Calculated properties

Task: estimate the DFT-r2SCAN result for O4RhTa (#109) (for T = 600 K).
Answer: κL along a 7.0 W/m-K, lattice thermal conductivity κl in the b direction 7.0 W/m-K and LTC along the c-axis 6.9 W/m-K

Task: estimate the r2SCAN + spin-orbit coupling result for CdZn4Se5 (I-4m2).
Answer: S_undoped(900 K) with DOS scattering -821 μV/K

Q: What does DFT-r2SCAN give for Ba2LaO6Ta (#12)?
A: The max. phonon frequency is 785 cm^-1.

Q: What does DFT-r2SCAN give for Cu2Ti (#63) (for T = 600 K)?
A: The median free path ℓ of the phonons that carry heat is 4.9 nm, the median group velocity of heat-carrying phonons is 2.4 km s⁻¹ and the median lifetime of the phonons responsible for heat conduction is 2.0 ps.

Task: estimate the r2SCAN+U result for Ca2O6SnV (#14).
Answer: root-mean-square displacement of vanadium atoms along a at 298 K 0.059 angstrom, r.m.s. amplitude of vibration of vanadium parallel to the b axis at 298 K 0.058 angstrom, rms displacement of V along c at 298 K 0.058 angstrom, root-mean-square displacement of oxygen atoms along a at 298 K 0.077 angstrom, r.m.s. amplitude of vibration of oxygen parallel to the b axis at 298 K 0.079 angstrom and rms displacement of O along c at 298 K 0.079 angstrom

Task: estimate the HSE06 + spin-orbit coupling result for holes in wurtzite MgTe (P63mc).
Answer: Seebeck coefficient α for a doping density of 1e+18/cm³ at 900 K 690 μV/K, Seebeck coefficient α for a doping density of 1e+19/cm³ at 900 K 492 μV/K, Seebeck coefficient α for a doping density of 1e+20/cm³ at 900 K 296 μV/K and Seebeck coefficient α for a doping density of 1e+21/cm³ at 900 K 122 μV/K

Q: What does DFT-r2SCAN give for CLaN2O2Y (#156)?
A: The ordinary index of refraction no (E ⊥ c) is 1.875 and the index of refraction for c-polarized light is 2.164.

Q: What does r2SCAN + spin-orbit coupling give for AgBaP (#194) (remark: The undoped crystal's own electrons and holes change the coefficient by 10 μV/K or more up to 10¹⁸ per cm³ at 600 K and up to 10¹⁹ at 900 K, and the second set's often at heavier doping and lower temperature too. Those values hang on the gap, and on giving electrons and holes the same relaxation time. r2SCAN usually makes a gap too narrow. HSE06 gives these bands a gap of 0.74 eV)?
A: The S_undoped(300 K) with DOS scattering is 599 μV/K, the S_undoped(600 K) with DOS scattering is 341 μV/K and the S_undoped(900 K) with DOS scattering is 250 μV/K.

Task: estimate the DFT-r2SCAN result for Cu3Ni (#65).
Answer: temperature derivative of thermal pressure in the a direction at 300 K 7.0 MPa/K, compressive thermal stress along b per unit temperature rise in a fixed cell at 300 K 7.1 MPa/K and temperature derivative of thermal pressure in the c direction at 300 K 7.0 MPa/K

Q: What does r2SCAN + spin-orbit coupling give for holes in SrCuSeF (P4/nmm)?
A: The (S²σ/τ)_max at T = 300 K is 13 ×10¹⁰ W/(m K² s), the (S²σ/τ)_max at T = 600 K is 28 ×10¹⁰ W/(m K² s) and the (S²σ/τ)_max at T = 900 K is 38 ×10¹⁰ W/(m K² s).

Q: What does DFT-r2SCAN give for Gd2HfO5 (#15)?
A: The pressure dependence ∂νi/∂P of the highest-frequency vibration is 7.6 cm-1/GPa, the Grüneisen parameter of the highest-frequency mode is 1.44 and the B0 is 136 GPa.

Task: estimate the r2SCAN and HSE06 result for Eu(SeO3)Cl (Pnma).
Answer: εs 9

Q: What does HSE06 + spin-orbit coupling give for electrons in BaSrTe4 (P4/nbm)?
A: The Seebeck coefficient α for a doping density of 1e+18/cm³ at 600 K is -692 μV/K, the Seebeck coefficient α for a doping density of 1e+19/cm³ at 600 K is -495 μV/K, the Seebeck coefficient α for a doping density of 1e+20/cm³ at 600 K is -302 μV/K and the Seebeck coefficient α for a doping density of 1e+21/cm³ at 600 K is -139 μV/K.

Q: What does HSE06 + spin-orbit coupling give for electrons in tetragonal FOY?
A: The maximum S²σ/τ at 300 K for abs(S) ≥ 100 μV/K is 3.5 ×10¹⁰ W/(m K² s).

Q: What does r2SCAN + spin-orbit coupling give for holes in antifluorite Na2S?
A: The Seebeck coefficient α for a doping density of 1e+18/cm³ at 900 K is 914 μV/K, the Seebeck coefficient α for a doping density of 1e+19/cm³ at 900 K is 716 μV/K, the Seebeck coefficient α for a doping density of 1e+20/cm³ at 900 K is 518 μV/K and the Seebeck coefficient α for a doping density of 1e+21/cm³ at 900 K is 320 μV/K.

Task: estimate the DFT-r2SCAN result for La2(SeO4)3 (R-3c) (remark: without LO-TO splitting).
Answer: highest Γ-point phonon frequency 971 cm^-1